Formula  System  Functional  Remark  Result
MIM capacitor stack with an amorphous HfO2 dielectric, TiN(111) electrodes and 5.2 added O atoms per nm²  interface-1  PBEsol  one small model of the interface; the same calculation in HSE06 failed its lab check on electron barriers  hole barrier from the Fermi level to the oxide's VBM 3.56 eV
non-crystalline In-Zn oxide of metal composition In:Zn = 1:1  O atom (bonded to 1 In and 3 Zn at 1.95 to 2.11 Å), pristine, quenched model 3  HSE06 on r²SCAN geometries  such values missed their lab check; a learned potential made the glass  quadrupole coupling C_Q of ¹⁷O 2.97 MHz